beta-gallium oxide, As at the Ga position, on the 4i site with 6 O neighbours at a mean 2.00 Å by r2SCAN → Bader charge of the As atom (defect charge +2) 2.86 e, Bader charge of the As atom (defect charge 0) 1.81 e
rhombohedral yttrium oxyfluoride [R-3m, rhombohedral], As at the F position by r2SCAN → Bader charge of the As atom (defect charge +4) 1.67 e, Bader charge of the As atom (defect charge +2) 0.50 e, Bader charge of the As atom (defect charge +1) 0.00 e, Bader charge of the As atom (defect charge 0) -0.58 e, Bader charge of the As atom (defect charge -1) -1.12 e, Bader charge of the As atom (defect charge -2) -1.62 e
orthorhombic HZO [Cmmm, orthorhombic], As in an interstitial position by r2SCAN (remark: the guest may have taken a host atom's site) → Bader charge of the As atom (defect charge +3) 1.84 e
B4 zinc oxide, As at the O position by r2SCAN → Bader charge of the As atom (defect charge +3) 0.83 e, Bader charge of the As atom (defect charge +1) -0.40 e, Bader charge of the As atom (defect charge 0) -0.67 e, Bader charge of the As atom (defect charge -1) -0.92 e
monoclinic ScAl7N8 [Cm, monoclinic], As in an interstitial position, an ordered alloy by r2SCAN → Bader charge of the As atom (defect charge +5) 2.22 e, Bader charge of the As atom (defect charge +3) 1.25 e, Bader charge of the As atom (defect charge +1) -0.04 e, Bader charge of the As atom (defect charge 0) -0.48 e, Bader charge of the As atom (defect charge -1) -1.14 e